Calculated properties

compound, space group, system, functional, remark, solution energy of In relative to bulk In and bulk Nb [eV]
hexagonal NbSi₂, "P6₂22, No. 180", In replacing Nb, RPBE on r2SCAN geometries, not checked against measurements, 4.66